Calculated properties

* ZrGeO4 in I41/a, Cu substituting for Ge, 1 in 4: optB88-vdW total magnetization of the cell 1 Bohr magnetons, maximum spin magnetic moment on a single atom 0.320 Bohr magnetons
* rhombohedral Al7NAs6 in R3, No. 146, Al-site Mg (Mg_Al) (site 1 of 3), 1/21 substitution: r2SCAN meta-GGA (remark: doubtful) total magnetization of the cell 0.950 Bohr magnetons
* rhombohedral Si3C in R3, No. 146, C-site B (B_C) (site 3 of 3), 1/12 substitution: r2SCAN meta-GGA (remark: doubtful) total magnetization of the cell 0.500 Bohr magnetons, maximum spin magnetic moment on a single atom 0.033 Bohr magnetons
* tetragonal KMg4Sb3 (potassium magnesium antimonide) in P4/mmm, No. 123, Mg-site Ag (Ag_Mg), 1/16 substitution: DFT-LDA (remark: doubtful) total magnetization of the cell 0.152 Bohr magnetons, maximum spin magnetic moment on a single atom 0.055 Bohr magnetons
* monoclinic NaFeSe2O8 in C2/m, No. 12: r2SCAN meta-GGA total magnetization of the cell 15 Bohr magnetons, maximum spin magnetic moment on a single atom 4.150 Bohr magnetons
* cubic NaSrAs (sodium strontium arsenide) in F-43m, No. 216, neutral Na vacancy (V_Na), calculated in a cell of 24 atoms: DFT (PBEsol) total magnetization of the cell 1 Bohr magnetons, maximum spin magnetic moment on a single atom 0.144 Bohr magnetons
* orthorhombic KH8N3 in C2221, No. 20, neutral K vacancy (V_K), calculated in a cell of 48 atoms: DFT-LDA total magnetization of the cell 1 Bohr magnetons, maximum spin magnetic moment on a single atom 0.163 Bohr magnetons
* zinc blende BP, Cu replacing B, substituted fraction x = 1/27: r²SCAN-L (remark: doubtful) total magnetization of the cell 0.294 Bohr magnetons, maximum spin magnetic moment on a single atom 0.047 Bohr magnetons